First-principles data

bare W(110), full inhibitor layer of trimethoxy(propyl)silane (bound by Si(nPr)(OMe)3 → SiC5H13O2* + CH2O* + ½ H2), 1.48 nm² cell, 2.0 molecules per nm² / r²SCAN+rVV10 / mean Si-W bond length to the surface 2.51 Å / mean O-W bond length to the surface 2.21 Å / mean net Bader charge of the largest adsorbed fragment per molecule -0.49 e / change in the cell's dipole moment from the uninhibited surface (positive if its positive end points outward) 1.70 e Å